Simulation summary

In3GaS3Se3 in R3, neutral S vacancy, 40-atom cell, from the pure elements by PET-OMat-S+D3(BJ) (machine-learned potential) → formation energy 1.9 eV
MgV<sub>4</sub>GaC<sub>2</sub> (11-20) in P-6m2, thickness t = 7.3 Å by PBEsol → work function 3.7 eV